Simulation summary

We ran r2SCAN meta-GGA on a Zn atom (bonded to 4 O; 3.38 Å from the defect) at an O vacancy (charge +2; the missing O was bonded to 2 Ga and 1 Zn; nearest metals Ga at 2.1 Å, Zn at 2.6 Å, Zn at 3.0 Å, Ga at 3.3 Å and Zn at 3.4 Å) in amorphous Ga-Zn-O with Ga:Zn = 1:5 (remark: not checked against measurements; a learned potential made the glass; without the cell's charged background, about 0.2 eV higher per unit of positive charge; with the core hole its sign may differ) and found that its initial-state Zn 1s core-level binding energy shift relative to the Zn average in the defect-free film is 0.18 eV and its initial-state chemical shift of the Zn 1s XPS binding energy from the same atom's defect-free value is 0.03 eV.
When the reaction NiCp(NO)(g) + 1/2 (CH3)3CNH2(g) → Ni(s) + 9/4 C2H4(g) + 3/2 HCN(g) + CO(g) is calculated with rev-vdW-DF2 (remark: this method missed its lab check, putting depositions too far uphill), the E_elec(products) − E_elec(reactants) is 2.38 eV, the ΔG_rxn (200 °C, each gas at 1 bar) is -0.50 eV, the ΔG_rxn (300 °C, each gas at 1 bar) is -1.04 eV and the ΔG_rxn (400 °C, each gas at 1 bar) is -1.57 eV.
When an O atom (bonded to 1 In, 1 Ga and 1 Zn at 1.82 to 2.24 Å) in a-In–Ga–Zn–O with cation ratio In:Ga:Zn = 1:3:2 (quenched, defect-free, sample ID 6) is calculated with HSE06 on r²SCAN geometries (remark: such values missed their lab check; a learned potential made the glass), the ¹⁷O quadrupole coupling constant (C_Q) is 2.92 MHz.
When C on O's site next to Zr on Hf's site in monoclinic HfO2 (P21/c) (charge +3, spin 1/2, on the O site with 3 Hf at a mean 2.08 Å, about C1 symmetry, nucleus: O with 4 Hf at 2.12 to 2.28 Å, 2.52 Å from the atom with the most spin) is calculated with r²SCAN on HSE06 geometries (remark: in a test radical the isotropic part was over 25% off the all-electron value), the ¹⁷O isotropic hyperfine coupling constant is -15.6 MHz and the ¹⁷O anisotropic HFCC A_aniso (A∥ = A_iso + 2A_aniso) is -3.62 MHz.
We ran HSE06 hybrid DFT on O on N's site with added H near the interface of Si3N4 on the polar faces of Al0.25Ga0.75N (depth 4.1 Å in Al0.25Ga0.75N from interface 1 between metal-polar (0001) Al0.25Ga0.75N and Si3N4) (remark: one site in one model; this method missed its lab check) and found that its isotropic hyperfine coupling constant A_iso of the 69Ga nucleus with the most spin density, charge state +1 is 1099.4 MHz.
We ran PBE0-D3(BJ)//ωB97X-D3(BJ) on the gas-phase dissociative electron attachment e⁻ + AsMe2(NiPr2) → AsMe(NiPr2)⁻ + CH3 (remark: not checked against measurements) and found that its thermochemical threshold at 0 K is 1.83 eV.
We ran DFT-LDA on tetragonal (P42/nmc) ZrO2 with Al on 6.25% of the cation sites and H on 3.12% of the anion sites (stress-free, one quasi-random Zr30Al2O62H2 cell) (remark: the same calculation in r2SCAN+rVV10 missed its lab check) and found that its ΔE vs. Pca2_1 is -13.2 meV per formula unit.
When P on Si's site next to vanadium (V, which isn't a vacancy) on Si's site in 4H-SiC (P63mc) (in its lowest form at each charge) is calculated with DD-r²SCAN (remark: not checked against measurements), the algebraically smallest eigenvalue of P_ij, the elastic dipole tensor, in the 0 charge state (positive if the crystal expands) is 1.8 eV, the second-largest principal component of the elastic dipole tensor for charge state 0 (positive if the defect expands the lattice) is 5.2 eV and the highest principal component of the elastic dipole tensor, P_max (charge state 0, positive for expansion of the host) is 7.9 eV.
When ruthenium at the zinc position in wurtzite ZnO (P63mc) (total magnetic moment 0 μB for q = +2 and 1 μB for q = +1, metastable configuration at q = +1) is calculated with DD-r²SCAN + one-dimensional multiphonon theory with HSE06 coupling (remark: a lower electronic state was found; the carrier changes its orbital on the way; from an extrapolated curve; other routes probably dominate; such values missed their lab check badly, and real capture can be far faster), the direct multiphonon electron capture cross-section at 300 K, charge state +2 is 8.9e-15 cm².
We ran ωB97M-V/C-PCM//B3LYP-D4 on hydrolysis of Si(OSiH3)3–OSiH3 (a cluster mimicking SiO2) at the Si–O bond promoted by NH3(aq) (3 additional explicit water molecules, 1 M etchant, associative mechanism) (remark: this method missed its lab check; the change with temperature is unreliable) and found that its log10 of the per-bond transition state theory rate in s⁻¹ at 80 °C in 1 M etchant is -0.4.
When CHCHN adsorbed on Co/Si-terminated CoSi2(110) is calculated with optB88-vdW//rev-vdW-DF2 (remark: the same calculation in rev-vdW-DF2 missed its lab check), the formation energy E_f with respect to gaseous CH4, NH3 and H2 is 1.85 eV.
When the transition state of the gas-phase protolysis Ni(CH2CHCH2)Cp + CH3CH(CH3)OH → Ni(CH3CH(CH3)O)Cp + CH3CHCH2 (singlet PES) is calculated with ωB97X-D3(BJ) (remark: spin-contaminated), the interatomic distance R(H-C) of the incipient bond is 1.36 angstrom and the MBO(H···C) for the bond being formed is 0.55.
We ran r2SCAN meta-GGA on the zinc-blende phase of ZnO in which lithium substitution for 4.17% of the cations is compensated by vacancies on 2.08% of the oxygen sublattice (no applied stress, one SQS realization with cell contents Zn46Li2O47) (remark: not checked against measurements) and found that its energy relative to the wurtzite-type (B4) structure is 18.1 meV per formula unit.
We ran HSE06-D3//r²SCAN+rVV10 on EtSH adsorbed on amorphous Si3N4 with 4.3 F and 4.3 NH per nm² (coverage 0.86 per nm², intact) (remark: not checked against measurements; one small patch, and a learned potential made the glass; the surface is metastable, as it has a lower form) and found that its energy of adsorption, negative when adsorption is favorable is -0.66 eV.
We ran HSE06 ΔSCF on r²SCAN geometries on Hf on La's site next to Sr on La's site in hexagonal La2O3 (P-3m1) (charge 0, on the O site with 4 La at 2.37 to 2.45 Å, atom: O with 1 Hf at 2.14 Å, 3 La at 2.58 to 2.81 Å and 1 Sr at 2.91 Å, 2.1 Å from the defect) (remark: such values missed their lab check) and found that its O 1s XPS chemical shift vs. the equivalent site in the defect-free crystal is 0.42 eV and its O 1s XPS chemical shift vs. the mean of all oxygen sites in the defect-free crystal is 0.16 eV.
When the gas-phase oxidative addition CuCp + SiH2Cl2 → Cu(SiH2Cl)CpCl is calculated with transition-state theory with Eckart tunneling on CCSD(T)//ωB97X-D3(BJ) (remark: the same calculation in ωB97M-V missed its lab check on rates; overstated, as the saddle lies below the reactants; may be far slower at low pressure; its basis overbinds saddles with such heavy atoms, so the barrier is probably too low), the base-10 logarithm of the limiting high-pressure rate constant k_∞ in cm³ molecule⁻¹ s⁻¹ at 100 °C is -9.5, the base-10 logarithm of the limiting high-pressure rate constant k_∞ in cm³ molecule⁻¹ s⁻¹ at 200 °C is -9.5, the base-10 logarithm of the limiting high-pressure rate constant k_∞ in cm³ molecule⁻¹ s⁻¹ at 300 °C is -9.8 and the base-10 logarithm of the limiting high-pressure rate constant k_∞ in cm³ molecule⁻¹ s⁻¹ at 400 °C is -10.3.
We ran rev-vdW-DF2 on a bilayer of PtSSe (S-Pt-Se from the bottom) on GaS in AbbA AbC stacking (atomic planes listed from the bottom, A/B/C for anions, layers strained to share one in-plane unit cell) (remark: not checked against measurements) and found that its electrostatic potential offset between vacuum plateaus (top minus bottom) is 630.8 mV.
We ran harmonic transition-state theory on optB88-vdW//rev-vdW-DF2 on the reaction Rh(MeCp)(chd)* → Rh(cyclo[CH2CHCHCHCHCH])(MeCp)* + H* on Rh(100) (chd: 1,3-cyclohexadiene) (remark: the same calculation in rev-vdW-DF2 missed its lab check on barriers; a bond is so stretched that an adsorbate may be little more than its pieces; a lower path, on which other bonds change too, may exist) and found that its lg(k_rev/s⁻¹) at 300 °C, site-normalised, unit coverages is -20.4.
When the gas-phase protolysis Pt(CH3)Cp(OH)2 + H2O → PtCp(OH)3 + CH4 is calculated with r²SCAN-D4//ωB97X-D3(BJ) (remark: the same calculation in ωB97M-V missed its lab check on transition metals' reaction enthalpies), the H(products) − H(reactants) at 298 K is 13.3 kJ/mol.
We ran LAK on r²SCAN geometries on a Zn atom (bonded to 4 O; 3.44 Å from the defect) at an O vacancy holding two H (charge +2; as one H on metal and a hydroxyl; the missing O was bonded to 2 Ga and 1 Zn; nearest metals Ga at 1.5 Å, Zn at 2.4 Å, Ga at 2.5 Å, Zn at 3.1 Å and Zn at 3.3 Å) in amorphous Ga-Zn-O with Ga:Zn = 1:1 (remark: such values missed their lab check; a learned potential made the glass; the sign means little, as η is near 1) and found that its nuclear quadrupole coupling constant C_Q of ⁶⁷Zn is 25.8 MHz.
We ran r2SCAN meta-GGA on the 84 O atoms in a-In–Ga–Zn–O with cation ratio In:Ga:Zn = 1:3:6 (quenched, defect-free, sample ID 5) (remark: not checked against measurements; a learned potential made the glass) and found that its initial-state O 1s core-level shift (CLS) averaged over the 5 sites bonded to 1 In, 1 Ga and 1 Zn and referenced to the mean binding energy of all O sites is -0.15 eV, its initial-state O 1s core-level shift (CLS) averaged over the 11 sites bonded to 1 In, 1 Ga and 2 Zn and referenced to the mean binding energy of all O sites is -0.04 eV, its mean O 1s core-level binding-energy shift in the initial-state approximation for the 8 sites coordinated by 1 In and 3 Zn, referenced to the mean of all O sites is -0.22 eV and its mean initial-state ΔE_B(O 1s) for the 8 sites with O–Zn coordination number 4 (zero at the mean of all O sites) is -0.13 eV.
We ran HSE06-D3(BJ)//r²SCAN+rVV10 on the reaction Ga(C2H5)3(g) → Ga(C2H5)2* + C2H5* (dissociative adsorption; Ga(C2H5)2 goes to the As atom and C2H5 to the In atom) at two bonded surface atoms (bare In and bare As) on clean InAs (110) (surface cell area 1.57 nm²) (remark: not checked against measurements) and found that its pre-reaction adsorption energy, negative when bound is -1.54 eV and its energy of the product relative to the separated reactants is -1.64 eV.
We ran r2SCAN meta-GGA on an O atom (bonded to 2 In and 1 Ga; 2.67 Å from the defect) at interstitial H (charge +1; as a hydroxyl; nearest metals In at 2.5 Å, In at 2.7 Å, Ga at 2.7 Å, In at 2.7 Å and In at 2.9 Å) in amorphous In-Ga-O with In:Ga = 2:1 (remark: such values missed their lab check; a learned potential made the glass) and found that its ¹⁷O quadrupole coupling constant (C_Q) is 5.29 MHz and its electric field gradient asymmetry parameter is 0.68.
We ran ωB97X-D3(BJ) on the transition state of the gas-phase ligand exchange Ti(CH3)2Cp2 + AlH3 → TiH(CH3)2Cp + AlH2Cp (S = 0 pathway, step 1 of 2) and found that its Al–C distance (bond formed in the reaction) is 2.37 angstrom and its aluminum-carbon bond order from Mayer analysis for the bond that the reaction forms is 0.32.